First-principles data

When a thin (001)-oriented layer of LaSe (≈9 Å thick, La → Lu substitution at the outermost La sites) is calculated with SCAN, the density of states within about 0.2 eV of the Fermi level is 0.396 states/eV per atom.
When a beta-Sn-type InSb(100) slab (thickness t = 14.5 Å) is calculated with DFT-PBEsol, the density of states within about 0.2 eV of the Fermi level is 0.470 states/eV per atom.
We ran DFT-PBE on a Cu3Pt(111) slab (Pm-3m, No. 221) (thickness t = 8.6 Å) and found that its density of states within about 0.2 eV of the Fermi level is 0.367 states/eV per atom.
We ran PBE+rVV10L on IrPtO4 (Cmmm) and found that its density of states within about 0.2 eV of the Fermi level is 0.701 states/eV per atom.
We ran DFT-PBE on the (010) surface of HfTi3N2 (Amm2) (13.9 Å film) and found that its density of states within about 0.2 eV of the Fermi level is 0.694 states/eV per atom.
When an ordered Hf0.5Ti0.5Si(010) slab (P21/m, No. 11) (thickness t = 3.7 Å) is calculated with DFT (LDA), the density of states within about 0.2 eV of the Fermi level is 0.745 states/eV per atom.
We ran DFT (LDA) on a L10 CuNi(110) slab (thickness t = 7.0 Å) (remark: doubtful) and found that its density of states within about 0.2 eV of the Fermi level is 1.388 states/eV per atom.
When the (0001) surface of WRh3 (P63/mmc) (4.3 Å film) is calculated with BLYP, the density of states within about 0.2 eV of the Fermi level is 1.313 states/eV per atom.
When a Co3Ru(0001) slab (P63/mmc, No. 194) (thickness t = 8.0 Å) is calculated with DFT-PBE, the density of states within about 0.2 eV of the Fermi level is 1.833 states/eV per atom, the spin polarisation near the Fermi level is 2.26 % and the largest spin moment on one atom is 1.321 μB.
When a GeMoO4(010) slab (Cmmm, No. 65) (thickness t = 6.7 Å) is calculated with DFT-r2SCAN (remark: not the ground state), the density of states within about 0.2 eV of the Fermi level is 0.287 states/eV per atom, the spin polarisation near the Fermi level is 80.97 % and the largest spin moment on one atom is 1.516 μB.
When CuO (P42/mmc, No. 131) is calculated with DFT-PBE, the density of states within about 0.2 eV of the Fermi level is 0.554 states/eV per atom and the mean Fermi velocity is 2.985 10⁵ m/s.
When a (101) film of CaCo2As2 (about 11 Å thick (on the ordered crystal's own axes)) is calculated with DFT-PBEsol, the density of states within about 0.2 eV of the Fermi level is 0.700 states/eV per atom, the spin polarisation near the Fermi level is 6.92 % and the largest spin moment on one atom is 0.168 μB.
We ran PBE+D3(BJ) on 2H-LaBr2 (P63/mmc) and found that its density of states within about 0.2 eV of the Fermi level is 1.441 states/eV per atom.
We ran DFT-PBEsol on TaW2 (Fmmm, No. 69) and found that its density of states within about 0.2 eV of the Fermi level is 0.438 states/eV per atom and its mean Fermi velocity is 7.847 10⁵ m/s.
When a delta-Al3Pd2(0001) slab (thickness t = 5.2 Å) is calculated with DFT-r2SCAN, the density of states within about 0.2 eV of the Fermi level is 0.336 states/eV per atom.
When NiPtSi2 (P4mm, No. 99) is calculated with DFT-PBE, the density of states within about 0.2 eV of the Fermi level is 0.258 states/eV per atom and the mean Fermi velocity is 5.710 10⁵ m/s.